Computed values

an N vacancy near the interface of Si3N4 on the polar faces of Al0.25Ga0.75N, 1.2 Å into the amorphous Si3N4 from interface 1, the metal face, (0001), of Al0.25Ga0.75N against Si3N4, total charge +1, reaction: the N vacancy + H2 → 2 H on its cations
functional: HSE06 hybrid DFT
remark: one path at one site in one model; not checked against measurements
barrier for the forward reaction: 0.50 eV
barrier height for the reverse reaction: 2.31 eV
ΔE = E_final − E_initial: -1.81 eV

adsorbed Cl atom on the Pd(100) surface, 1.6 Cl/nm², most stable site
functional: rev-vdW-DF2
remark: this method missed its lab check on pure metals
adsorption energy (Cl taken from gaseous HCl minus ½ H2, negative if exothermic): -1.30 eV